r2SCAN predicts that Hf3PN (space group Cmcm, No. 63) has a bulk modulus of 194 GPa.

r2SCAN predicts that lutetium hafnate (space group C2/m, No. 12) has a bulk modulus of 119 GPa.

r2SCAN predicts that VNi15Sn4 (space group P4/mmm) has a bulk modulus of 195 GPa.

r2SCAN predicts that Sr8Pd23TaO32 (space group Imm2, No. 44) has a bulk modulus of 169 GPa.

r2SCAN gives Ti3Mo3B4 (space group Amm2, No. 38) a bulk modulus of 253 GPa.

r2SCAN predicts that Mn8Ge (space group Fmmm) has a bulk modulus of 81 GPa.

r2SCAN+D4 predicts that silver tetrachloroaurate (space group C2/c, No. 15) has a bulk modulus of 17 GPa.

r2SCAN gives Rb2Pb4O7 (space group P-1, No. 2) a bulk modulus of 40 GPa.